DFT results

Co (space group P63/mmc), self-supporting film (orientation (0001), thickness 0.79 nm), 4 atomic layers thick, top surface covered by an ordered oxygen overlayer at 9.6 atoms nm⁻², T = 300 K, current ∥ [11-20] by r²SCAN on rescaled PBEsol geometries (remark: not checked against measurements; for the clean film: a lower magnetic state may have been missed) → ratio to the clean film's ballistic conductance (along the same crystal direction) 0.744